Simulation summary

Task: estimate the PBEsol result for the band of the Ta-O stretch of OH bonded to Ta (one mode per cell) at the reacting site after the step Ta-O-H* + HfCl4 → Ta-O-HfCl3* + HCl (earlier: TaCl5 binds at O-H and loses Cl as HCl, then H2O replaces the grafted group's Cl with OH, releasing HCl (four times)) on hydroxylated α-cristobalite SiO₂(101) (single silanols, 4.9 OH/nm²) (1.6 nm² supercell) (remark: not checked against measurements; the product may have lower forms; less sure, as it couples to atoms that were held; rough, from few k-points).
Answer: infrared intensity (per cell, summed over both in-plane directions) 270 km/mol